r2SCAN predicts that the O vacancy in monoclinic InGaZnO4 [P2/m] (Ga/Zn row ordering, q = 0, O site with 2 × Ga at 1.88–2.15 Å and 2 × Zn at 1.97 Å) (remark: such values missed their lab check) has an initial-state chemical shift of the oxygen 1s binding energy for one atom 2.5 Å from the centre of the defect, referenced to the perfect lattice of 0.23 eV, a mean initial-state O 1s binding energy shift of 2 atoms at 2.6 Å from the defect centre, relative to the pristine crystal of 0.37 eV, an initial-state chemical shift of the oxygen 1s binding energy for one atom 2.9 Å from the centre of the defect, referenced to the perfect lattice of -0.10 eV, a mean initial-state O 1s binding energy shift of 2 atoms at 3.0 Å from the defect centre, relative to the pristine crystal of -0.04 eV, a mean initial-state O 1s binding energy shift of 2 atoms at 3.1 Å from the defect centre, relative to the pristine crystal of -0.13 eV and a mean initial-state O 1s binding energy shift of 2 atoms at 3.2 Å from the defect centre, relative to the pristine crystal of -0.01 eV.